an As dangling bond (backed by three Ga) near the interface of HfO2 on GaAs(110) (1.2 Å into the GaAs from interface 2, the lower (110) face of GaAs against HfO2, total charge 0, reaction: As• + H2 → As-H + H) was studied in LC-ωPBE (remark: one path at one site in one model; the dangling bond's spin starts on another atom; the released atom ends up bonded, not free; not checked against measurements), where its initial-state energy relative to the isolated neutral dangling bond and gas-phase H$_{2}$ equals 0.36 eV, its apparent reaction barrier measured from the isolated neutral dangling bond and gaseous H$_{2}$ equals 1.46 eV, its E$_{FS}$ − E(DB⁰) − E(H$_{2}$, gas) equals 0.11 eV and its reaction energy for infinitely separated reactants and products equals 1.37 eV. near-interface V_O, monoclinic HfO$_{2}$(001) on amorphous SiO$_{2}$ (depth 3.4 Å into m-HfO$_{2}$ measured from interface 1, 3 Hf neighbours) was studied in r²SCAN (remark: one site in one model; a nearby site is lower; a lower state of another sort isn't counted; the same calculation in HSE06 missed its lab check), where its effective correlation energy U for defect charge q = 0 equals 1.28 eV. The removal of one surface atom as AlH3(g) on initially bare RuAl(110), after adsorbing 4.0 H per nm² (1.00 nm² cell) was studied in rev-vdW-DF2//r2SCAN+rVV10 (remark: not checked against measurements; an upper bound; r2SCAN+rVV10's magnetism here may be an artefact), where its E$_{rem}$, lowest value among the sites found, any ligands sourced from the surface equals 6.72 eV. Within CCSD(T)//ωB97X-D3(BJ), the separation of gas-phase Ag(NH$_{3}$) into neutral Ag and NH$_{3}$ fragments (remark: not checked against measurements) is found to have a dissociation energy at 0 K of 0.23 eV. Within binary-encounter-Bethe (BEB) theory on Hartree-Fock orbitals with an ωB97M-V threshold, gaseous SnCl3(OMe) (name: trichloro(methoxo)tin) (remark: not checked against measurements) is found to have a total electron-impact ionization cross section Q$_{ion}$(100 eV) of 15.7 Å², a total electron-impact ionization cross section Q$_{ion}$(200 eV) of 12.4 Å², a total electron-impact ionization cross section Q$_{ion}$(500 eV) of 7.22 Å² and a total electron-impact ionization cross section Q$_{ion}$(1000 eV) of 4.36 Å². An isolated [111] wire in vacuum, 0.42 nm in diameter, of cubic CoAl (Pm-3m) (modeled as a periodic Al$_{3}$Co$_{3}$ cell of 6 atoms) was studied in r2SCAN on rescaled PBEsol geometries (remark: this method missed its lab check on elements' work functions), where its work function equals 4.32 eV. Within r2SCAN-D4//ωB97X-D3(BJ), the splitting of a free MnOCl$_{2}$ molecule into neutral MnOCl and Cl fragments (remark: not checked against measurements) is found to have a dissociation energy at 0 K of 3.55 eV. the gas-phase reaction BH3 + H2S → BH2(SH) + H2 was studied in ωB97M-V//PBE0-D3(BJ) (remark: not checked against measurements; the barrier from the reactants' complex may be much higher), where its enthalpy of activation, ΔH‡, at T = 298 K for a single step, with separated reactants as the zero of enthalpy equals 15.3 kJ mol⁻¹, its G$_{TS}$ − ΣG(separated reactants) at 298 K and 1 bar, one step equals 54 kJ mol⁻¹, its G$_{TS}$ − ΣG(separated reactants) at 500 K and 1 bar, one step equals 82 kJ mol⁻¹ and its G$_{TS}$ − ΣG(separated reactants) at 700 K and 1 bar, one step equals 108 kJ mol⁻¹.